## KNiO6I (#149)
PBEsol+U results
cell volume per atom: 14 Å3/atom

## scheelite GdNbO4, (001)-plane biaxial strain: +1.2%
GGA-PBEsol results
magnetization M: 1.2 μB per atom

## Yb2PdAuSb2 (#115)
HSEsol results
calculated bandgap energy: 0.0 eV

## MgLa3O (#221)
GGA-PBEsol results
remark: without LO-TO splitting
highest optical phonon frequency at Γ: 342 cm-1

## SmNaO2 (R-3m)
GGA-PBEsol results
magnetization M: 1.2 μB per atom

## Li2CdGeS3Te (#8)
HSE results
E_f: -0.8 eV per atom

## Ba5As2OSe (#123)
GGA-PBEsol results
E_f: -1.6 eV per atom

## Sr2CrF6 (Cmce)
GGA-PBEsol results
maximum site-projected spin moment: 3.404 μB

## Cr8Ir (#139), -1.5% uniaxial strain parallel to [001]
r²SCAN results
density of states within about 0.2 eV of the Fermi energy: 0.908 states/eV per atom
uniaxial stress (+ tensile, − compressive): -7.026 GPa

## HgCdSSe (Cm)
SevenNet-l3i5 (machine-learned potential) results
shear modulus (VRH average): 13.66 GPa
VRH Young's modulus: 37.43 GPa
νH: 0.369
vL (polycrystal): 3.270 km/s
transverse sound velocity vt of the polycrystalline aggregate: 1.487 km/s
elastic Debye temperature θD: 163.4 K

## LiHoO2 (R-3m)
GGA-PBEsol results
C44: 30.37 GPa
maximum site-projected spin moment: 3.846 μB
νH: 0.300
vL (polycrystal): 4.499 km/s
transverse sound velocity vt of the polycrystalline aggregate: 2.406 km/s
elastic Debye temperature θD: 351.1 K

## HfZrTi2O8 (#8)
SevenNet-l3i5 (machine-learned potential) results
cell volume per atom: 13 Å3/atom

## LiLu2NbO6 (#14), at the lattice parameters of LiLa2NbO6
GGA-PBEsol results
remark: doubtful
electron effective mass m*: 1.56 m_e

## PtNi2CuTi4 (#99)
LDA results
remark: doubtful: it includes the strain energy of another functional's geometry
E_f: -0.4 eV per atom

## CsBiF4 (#5)
SCAN+rVV10 results
remark: doubtful
electron effective mass m*: 1.40 m_e

## Na2BeSnP2 (#156)
SevenNet-l3i5 (machine-learned potential) results
cell volume per atom: 21 Å3/atom